Computed values

We ran r²SCAN+rVV10 on an N atom (bonded to N) of intact adsorbed N2 on bare Ir(111) (coverage 0.98 per nm²) and found that its d(N–N) is 1.11 Å and its z coordinate relative to the highest non-hydrogen atom of the slab without adsorbate is 3.2 Å.